Simulation summary

Q: What does PBEsol on HSE06 geometries give for Mn in an interstitial position (Mn_i) in zinc-blende Si0.5Ge0.5 (an ordered alloy, charge 0, spin 3/2, about C3v symmetry, nucleus: Ge with 4 Si at 2.40 to 2.48 Å and 1 Mn at 2.77 Å, 2.77 Å from the atom with the most spin, mean of 3 alike) (remark: the ground state is unsure; the isotropic part lacks core polarization)?
A: The ⁷³Ge isotropic HF parameter a is -2.34 MHz and the anisotropic ⁷³Ge hyperfine coupling constant b (A∥ = a + 2b) is -0.78 MHz.

Task: estimate the PBEsol on HSE06 geometries result for an Y–P defect pair (YGe–PGe) in alpha-quartz GeO2 (charge +1, spin 1/2, about C1 symmetry, nucleus: Ge with 4 O at 1.74 Å, 4.42 Å from the atom with the most spin) (remark: a lower, rearranged state exists; the isotropic part lacks core polarization).
Answer: ⁷³Ge isotropic HF parameter a 1.30 MHz and anisotropic ⁷³Ge hyperfine coupling constant b (A∥ = a + 2b) -0.02 MHz

Q: What does DD-PBE0 on HSE06 geometries give for a S–In defect pair (SGe–InGe) in Ge (at the measured lattice, charge 0, spin 1/2, about C3v symmetry, nucleus: Ge with 4 Ge at 2.45 Å, 7.93 Å from the atom with the most spin, mean of 6 alike) (remark: the cell is far too small for this state; sensitive to the k-mesh; the isotropic part lacks core polarization)?
A: The ⁷³Ge isotropic HF parameter a is -13.2 MHz and the anisotropic ⁷³Ge hyperfine coupling constant b (A∥ = a + 2b) is -0.24 MHz.